Pb₃Hg₃SeTe₅ in Cm, No. 8 | PBEsol | effective mass of electrons: 0.25 mₑ
Na2PtTe2 in Cmc21 | r²SCAN | effective mass of electrons: 0.49 mₑ